DFT results

[r²SCAN] Mg4B6O12S [I-43m]: quadrupole coupling size (B) = 0.133 MHz, highest NQR line (B) = 0.067 MHz, field gradient Vzz (O) = 9.61 ×10²¹ V/m², field gradient's asymmetry (O) = 0.58, quadrupole coupling size (O) = 5.95 MHz, highest NQR line (O) = 1.69 MHz
[r²SCAN] HfZrRh2Cu2In2 [P-4m2, no. 115]: quadrupole coupling size (Cu) = 1.44 MHz, highest NQR line (Cu) = 0.816 MHz